Crystal & System & Method & Remark & Result \\
\hline
a-In–Ga–Zn–O with cation ratio In:Ga:Zn = 1:3:2 & O atom (of those within 4 Å) whose 1s level changes most at an O vacancy (charge +2) & r²SCAN with half a core hole & such values missed their lab check; a learned potential made the glass; some sites include a lasting rearrangement of the glass & O K-edge onset (σ = 0.25 Mb, 1 eV broadening, calibrated to expt. ZnO peak, avg. of 33 sites) 532.10 eV; minimum O K-edge absorption onset over 33 sites (cross-section threshold 0.25 Mb, 1 eV broadening, calibrated to the measured ZnO peak) 531.11 eV; max E$_{onset}$ of the O K edge (33 sites, σ$_{abs}$ = 0.25 Mb, broadening 1 eV, aligned to exp. ZnO peak) 533.27 eV; 1σ dispersion in the onset position of the oxygen K absorption edge over 33 sites 0.54 eV \\
dimer-reconstructed Si(100)-(2×1) surface with each dimer atom capped by one I & etch step (*Si)2(*SiI)SiI + Cl(g) → (*Si)2SiICl + *SiI• (Cl• breaking the Si-Si dimer bond), in-plane supercell area: 1.18 nm2 & RPBE//r²SCAN+rVV10 & not checked against measurements; includes the strain of a crowded layer; other bonds change too; the product isn't quite the equation's; without the halogen atom's spin-orbit coupling & energy of reaction at the most stable site found, referenced to the separated reactants -0.25 eV \\
beta-silicon nitride & magnesium–hafnium defect pair ($\mathrm{Mg_{Si}}$–$\mathrm{Hf_{Si}}$), charge -1, spin 1/2, about Cs symmetry, nucleus: Mg with 4 N at 1.90 to 2.01 Å, part of the defect, 2.01 Å from the atom with the most spin & PBEsol on HSE06 geometries & the sign means little, as η is near 1 & C$_Q$(²⁵Mg) 12.1 MHz \\
atomic Cu adsorbed on Al/Cu-terminated η2-CuAl(001) (axes b < c < a) & - & rev-vdW-DF2 & this method missed its lab check & E$_f$ vs. bulk Cu 0.56 eV \\